According to CCSD(T)//ωB97X-D3(BJ), the gas-phase ion-pair formation e⁻ + SbMe3 → SbMe2⁺ + CH3⁻ + e⁻ (remark: not checked against measurements) has a thermochemical threshold Eth(0 K) of 9.93 eV.
At the B2GP-PLYP-D3(BJ)//ωB97X-D3(BJ) level, the gas-phase electron-impact dissociative ionization Ru(O)H₂ + e⁻ → H⁺ + Ru(O)H + 2e⁻ (remark: not checked against measurements) shows a thermochemical threshold Eth(0 K) of 16.30 eV.
At the B2GP-PLYP-D3(BJ)//ωB97X-D3(BJ) level, the dissociative (e,2e) ionization of gas-phase Sb(SiH₃)₃ to SiH₃⁺ and neutral Sb(SiH₃)₂ (remark: not checked against measurements) shows a thermochemical threshold Eth(0 K) of 10.57 eV.
According to CCSD(T)//ωB97X-D3(BJ), the gas-phase dissociative electron attachment e⁻ + B(O)Me → BO⁻ + CH3 (remark: not checked against measurements) has a thermochemical threshold Eth(0 K) of 2.29 eV.
According to CCSD(T)//ωB97X-D3(BJ), the gas-phase dissociative electron attachment e⁻ + MoO2(OMe)2 → MoO(OMe)2⁻ + O (remark: not checked against measurements; a large triples correction) has a thermochemical threshold Eth(0 K) of 5.59 eV.
According to ωB97M-V//ωB97X-D3(BJ), the formation of the TiH⁺/O⁻ ion pair in electron collisions with free Ti(O)H molecules (remark: not checked against measurements; unsure, as CCSD(T) disagrees) has a thermochemical threshold Eth(0 K) of 11.93 eV.
At the CCSD(T)//ωB97X-D3(BJ) level, dissociative electron attachment to gas-phase TiCl₂Br₂ yielding Br⁻ and TiCl₂Br (remark: not checked against measurements; some of this molecule's thresholds have a large triples correction) shows a thermochemical threshold Eth(0 K) of 0.05 eV.
According to CCSD(T)//ωB97X-D3(BJ), the dissociative (e,2e) ionization of gas-phase Ge(SiH₃)₂ to SiH₃⁺ and neutral Ge(SiH₃) (remark: not checked against measurements) has a thermochemical threshold Eth(0 K) of 10.57 eV.
According to CCSD(T)//ωB97X-D3(BJ), the gas-phase dissociative ionization e⁻ + SF2Cl → SF2⁺ + Cl + 2 e⁻ (remark: not checked against measurements) has a thermochemical threshold Eth(0 K) of 10.98 eV.
According to ωB97M-V//ωB97X-D3(BJ), the formation of the NbOF⁺/F⁻ ion pair in electron collisions with free NbOF₂ molecules (remark: not checked against measurements) has a thermochemical threshold Eth(0 K) of 10.95 eV.
According to B2GP-PLYP-D3(BJ)//ωB97X-D3(BJ), the gas-phase electron-impact dissociative ionization SiCl(SH) + e⁻ → Cl⁺ + Si(SH) + 2e⁻ (remark: not checked against measurements) has a thermochemical threshold Eth(0 K) of 17.17 eV.
At the B2GP-PLYP-D3(BJ)//ωB97X-D3(BJ) level, the gas-phase dissociative electron attachment e⁻ + GeMeBr2 → GeMeBr + Br⁻ (remark: not checked against measurements) shows a thermochemical threshold Eth(0 K) of -1.15 eV.
At the r2SCAN-D4//ωB97X-D3(BJ) level, dissociative electron attachment to gas-phase TaO₂Cl yielding O⁻ and TaOCl (remark: not checked against measurements; a ground state's spin is unsure; lacks the spin-orbit correction) shows a thermochemical threshold Eth(0 K) of 5.60 eV.
At the PBE0-D3(BJ)//ωB97X-D3(BJ) level, the gas-phase dissociative ionization e⁻ + VOF → VO⁺ + F + 2 e⁻ (remark: not checked against measurements) shows a thermochemical threshold Eth(0 K) of 12.93 eV.
At the B2GP-PLYP-D3(BJ)//ωB97X-D3(BJ) level, the gas-phase EI fragmentation SiHClBr₂ + e⁻ → [SiHClBr]⁺ + Br + 2e⁻ (remark: not checked against measurements) shows a thermochemical threshold Eth(0 K) of 11.55 eV.
At the ωB97M-V//ωB97X-D3(BJ) level, the gas-phase EI fragmentation CFBr₃ + e⁻ → [CBr₃]⁺ + F + 2e⁻ shows a thermochemical threshold Eth(0 K) of 12.27 eV.
At the CCSD(T)//ωB97X-D3(BJ) level, the gas-phase dissociative electron attachment e⁻ + nPrOH → CH2CH2OH⁻ + CH3 (parent molecule: 1-propanol) (remark: not checked against measurements) shows a thermochemical threshold Eth(0 K) of 3.13 eV.
According to PBE0-D3(BJ)//ωB97X-D3(BJ), the gas-phase dissociative ionization e⁻ + SiH2(NHtBu) → SiH(NHtBu)⁺ + H + 2 e⁻ (remark: not checked against measurements) has a thermochemical threshold Eth(0 K) of 9.97 eV.
At the CCSD(T)//ωB97X-D3(BJ) level, electron-impact ion-pair formation of Mg⁺ and S⁻ from gas-phase MgS (remark: not checked against measurements) shows a thermochemical threshold Eth(0 K) of 7.69 eV.
According to CCSD(T)//ωB97X-D3(BJ), the gas-phase ion-pair formation e⁻ + NMe2 → MeN=CH2⁺ + H⁻ + e⁻ (parent molecule: dimethylaminyl radical) (remark: not checked against measurements) has a thermochemical threshold Eth(0 K) of 9.77 eV.
At the ωB97M-V//ωB97X-D3(BJ) level, the dissociative (e,2e) ionization of gas-phase GaCl(NH₂)₂ to NH₂⁺ and neutral GaCl(NH₂) (remark: not checked against measurements) shows a thermochemical threshold Eth(0 K) of 14.87 eV.
At the B2GP-PLYP-D3(BJ)//ωB97X-D3(BJ) level, the electron-impact fragmentation of CH₂(SiH₃)₂ gas into a rearranged SiH₃CH₂SiH₂⁺ cation and the atomic anion H⁻ (parent molecule: 1,3-disilapropane) (remark: not checked against measurements) shows a thermochemical threshold Eth(0 K) of 9.91 eV.
According to B2GP-PLYP-D3(BJ)//ωB97X-D3(BJ), the gas-phase dissociative electron attachment e⁻ + RhCp(C2H4)(CO) → Rh(C2H4)(CO) + Cp⁻ (remark: not checked against measurements) has a thermochemical threshold Eth(0 K) of 2.13 eV.
At the B2GP-PLYP-D3(BJ)//ωB97X-D3(BJ) level, the gas-phase dissociative electron attachment e⁻ + GaH(OEt) → Ga(OEt) + H⁻ (remark: not checked against measurements) shows a thermochemical threshold Eth(0 K) of 0.48 eV.